Calculated properties

Task: estimate the HSE result for monoclinic Fe2Pd3Ni (100) (No. 12) (t_film = 7.9 Å) (remark: doubtful: it includes the strain energy of another functional's geometry).
Answer: γ_surf 1.67 J/m²

Q: What does HSE give for monoclinic Sr3In4Ga2 (010) (No. 12) (t_film = 7.3 Å)?
A: The DOS within ~0.2 eV of EF is 0.539 states/eV per atom.

Q: What does HSE give for a neutral vacancy on the ruthenium sublattice (V(Ru)) in tetragonal Zr4Ru (No. 87) (25-atom supercell, Ru-rich conditions) (remark: doubtful: it includes the strain energy of another functional's geometry)?
A: The defect formation energy is 2.43 eV.

Q: What does HSE give for a neutral Li vacancy in Li6PO5Cl (F-43m) (52-atom cell, from the pure elements) (remark: doubtful: it includes the strain energy of another functional's geometry)?
A: The defect formation energy is 4.60 eV.

Q: What does MACE-MPA-0+D3(BJ) (machine-learned potential) give for monoclinic K2PbSn2Se4 (No. 12)?
A: The formation energy from the elements is -0.77 eV per atom.

Q: What does vdW-DF2 give for monoclinic Au5Zn2Al2 (001) (No. 12) (t_film = 20.7 Å)?
A: The calculated band gap is 0.00 eV.

Q: What does PET-OMat-S (machine-learned potential) give for tetragonal CoPt2Ni (100) (No. 139) (t_film = 9.4 Å)?
A: The γ_surf is 2.12 J/m².

Task: estimate the r2SCAN+rVV10 result for SnTe2 (P63mc).
Answer: lattice parameter a 4.150 Å and c-axis length 12.79 Å

Task: estimate the r²SCAN result for a zinc-for-gallium substitution (Zn(Ga)) in Mo2GaC MAX phase (1 of 8 replaced).
Answer: energy of substitution 0.33 eV

Task: estimate the r2SCAN+SOC result for an iodine-for-tellurium substitution (I(Te)) (3-fold site) in rhombohedral Mo3Te4 (No. 148) (1 of 16 replaced).
Answer: energy of substitution -0.35 eV

Task: estimate the r2SCAN+SOC result for monoclinic Ti3InN (100) (No. 12) (t_film = 17.7 Å).
Answer: DOS within ~0.2 eV of EF 0.751 states/eV per atom

Q: What does GGA-PBEsol give for the (001) surface of La3Ru2Cu4 (C2/m) (8.0 Å film)?
A: The work function φ is 3.43 eV.